Computed values

When [As(C₄H₃O₆)(OH)₃]⁻ dissolved in water (octahedral, singlet, ligand bound by 2 alcohol O and 1 carboxyl O, protonated at carboxyl O; ligand, in any protonation state: L-tartrate) is calculated with ωB97M-V/SMD//B3LYP-D4 with no outer waters, the lowest Wiberg bond order from As to the ligand's alcohol O is 0.55, the highest Wiberg bond order from As to the ligand's alcohol O is 0.58, the WBI of the As–O bond to the ligand's carboxyl group is 0.42, the lowest As–OH WBI is 0.64 and the largest Wiberg index between arsenic and any coordinated OH⁻ is 0.68.